With r²SCAN, we obtain for an In3P2As(11-20) slab (P3m1, #156) (10.5 Å film) an EA of 4.01 eV. With PBEsol, we obtain for NbTe4 (P4/mcc, #124) a formation energy of -0.35 eV per atom. With PBE, we obtain for an InGaAsSb(11-20) slab (R3m, #160) (6.5 Å film) a VBM depth below vacuum of 4.76 eV. With PBE, we obtain for a rocksalt CsCl(110) slab (22.5 Å film) an average nearest-neighbour interatomic distance of 3.471 angstrom, a film thickness (nucleus to nucleus) of 19.81 angstrom and a min. internuclear distance of 3.406 angstrom. With LAK, we obtain for CdAlGaS4 (I-4, #82) an electron effective mass of 0.29 m_0. With PBEsol, we obtain for a Ca2N(11-20) slab (R-3m, #166) (5.3 Å film) a work function φ of 2.43 eV. Experiment gives Ca2N (R-3m) a work function of 2.6 eV (plane perpendicular to the anionic electron layer). Calculations on ordered InP0.5Sb0.5 (P3m1, #156) with MACE-MPA-0 (machine-learned potential) yield a formation energy of -0.13 eV per atom. With MACE-MPA-0 (machine-learned potential), we obtain for Mg2HfGeO6 (Cm, #8) (remark: doubtful: it relaxed to a cell whose proportions differ from the given one's by over 8%) a formation energy of -2.71 eV per atom. Calculations on a NaCl-type LaTe(110) slab (9.0 Å film) with rVV10 yield a work function φ of 3.10 eV. Calculations on CrZn2Te3 (Imm2, #44) with SevenNet-0 (machine-learned potential) yield a volume per atom of 29.9 Å³ per atom. Calculations on a Cs2SiF6(110) slab (Fm-3m, #225) (12.5 Å film) with PBEsol yield an average nearest-neighbour interatomic distance of 2.017 angstrom, a film thickness (nucleus to nucleus) of 11.64 angstrom and a min. internuclear distance of 1.700 angstrom. With PBEsol+D3, we obtain for Cd3Br4Cl2 (P-1, #2) an electron effective mass of 0.29 m_0.